Calculated properties

Y2Rh4GaSi3 [P-4m2] was studied in r2SCAN, where its wavelength at the reflectance minimum equals 520 nm and its R_min at the reflectivity dip equals 44 %.
LiH4IO6·H2O [P-1] was studied in r2SCAN+rVV10, where its energy separation between the two highest valence bands equals 0.08 eV.
Within r2SCAN+U shifted to the HSE06 gap, NiB4O7 [P6522] is found to have an ordinary index n_o at 589 nm (E ⊥ c) of 1.76 and a refractive index n_c at 589 nm of 1.74.
Within r2SCAN, CuZr2 [I4/mcm] is found to have a small-sphere absorption in water over the 400–700 nm range of 18 μm²/μm³ and a small-sphere absorption in water over the 700–1350 nm range of 3.7 μm²/μm³.
Within r2SCAN+rVV10, Bi3RhSr3 [C2/m] is found to have an E_f of -0.80 eV atom⁻¹.
FeKF3 [Cmmm] was studied in r2SCAN+U, where its antiferromagnetic-to-paramagnetic transition temperature equals 116 K, its T_MF equals 162 K, its asymptotic Curie temperature equals -174 K, its magnon bandwidth W equals 21 meV and its maximum spin wave speed c_max equals 7.7 km s⁻¹. When FeKF3 (perovskite, Pm-3m) is measured, the Néel temperature is 115 K.
Within r2SCAN, Ti2Fe2Rh2GaAl [P-4m2] is found to have a pressure derivative of the band gap of 1.4 meV/GPa, a calculated volumetric deformation potential of the energy gap of -0.31 eV, a calculated dE_g^dir/d ln V of -0.29 eV and an inverse volume compressibility of 214 GPa.
Within r2SCAN+rVV10, K2ZnS2 [Ibam] is found to have a V/N of 25.6 Å^3/atom.
Within r2SCAN+rVV10, Rb2Sc2NpSe6 [C2/m] is found to have a conduction-band effective mass of 4.70 m_0.
La2Rh4BiSb3 [P-4m2] was studied in r2SCAN, where its calculated energy gap including spin-orbit interaction equals 0.00 eV.
Within HSE06, NiHg2CuF8 [P-1] is found to have a calculated energy band gap of 3.18 eV.
Within r2SCAN, CuPtMgY [F-43m] is found to have an optical reflectivity R at 450 nm of 31 %, an optical reflectivity R at 550 nm of 54 %, an optical reflectivity R at 633 nm of 68 % and an optical reflectivity R at 650 nm of 70 %.
AmCrSrO4 [I4mm] was studied in r2SCAN+U shifted to the HSE06 gap, where its calculated onset energy in excess of the band gap E_g equals 0.03 eV, its direct absorption onset at α = 10 μm⁻¹ equals 3.20 eV, its 589 nm absorption coefficient due to k-conserving transitions equals 0.00 per μm and its ideal solar cell efficiency for a 0.5 μm thick absorber with direct absorption only equals 7.5 %.
Y6Ru5Pt [Immm] was studied in r2SCAN, where its E_f equals -0.48 eV atom⁻¹.
Within r2SCAN+SOC, Ba2Mg7H18 [P-1] is found to have a VB spin splitting of 0.00 meV, a valence-band spin-splitting coefficient α of 0.00 eV Å, an energy separation of the spin-split conduction bands of 0.00 meV and a spin-splitting coefficient α_CB of 0.00 eV Å.
Ir4HfSc3 [I4/mmm] was studied in r2SCAN, where its ε″ (interband, 3 eV) equals 8.4 and its ε″ (interband, 5 eV) equals 18.